compound & symmetry & system & functional & remark & result & expt. \\
\hline
TaSe2 & Cm & - & vdW-DF-cx & - & calculated E$_{g}$ 0.00 eV & TaSe2 (2H, P63/mmc): band gap = 0 eV (a metal, no gap) \\
BaPtSi$_{3}$(100) surface & #107 & 11.0 Å thin film & DFT-LDA & - & E$_{vac}$ − E$_{F}$ 3.76 eV & - \\
KLaIn$_{2}$Cl$_{6}$ & #146 & neutral Cl vacancy (site 2 of 2), supercell size: 30 atoms & HSE06 hybrid DFT & - & calculated largest eigenvalue gap in the neighborhood of the Fermi level 2.470 eV; calculated E$_{gap}$ (HOMO-LUMO) 1.032 eV; total spin magnetic moment of the cell 1 Bohr magnetons; largest local magnetic moment (spin contribution) 0.146 Bohr magnetons & - \\
RhGa$_{4}$(001) surface & #114 & 13.0 Å thin film & OFR2 & - & E$_{vac}$ − E$_{F}$ 4.46 eV & - \\
stannite Cu2CdSnS4 & I-42m & - & r2SCAN meta-GGA & doubtful: two programs disagree under PBEsol & median optical excitation energy 4.259 eV & - \\
KGeVCl$_{6}$(11$\bar{2}$0) surface & #149 & 13.0 Å thin film & r2SCAN meta-GGA & doubtful: the result may have an error that comes from the set-up or the analysis & largest local magnetic moment (spin contribution) 1.825 Bohr magnetons & - \\
Rb$_{2}$HgO$_{2}$ & #139 & - & HSE06 hybrid DFT & - & calculated largest eigenvalue gap in the neighborhood of the Fermi level 3.599 eV; calculated E$_{gap}$ (HOMO-LUMO) 3.599 eV & - \\
La2IrPd & Fm-3m & (110) surface, 7.6 Å film & HSE06 hybrid DFT & doubtful: it includes the strain energy of another functional's geometry & surface energy per unit area 0.90 J/m² & - \\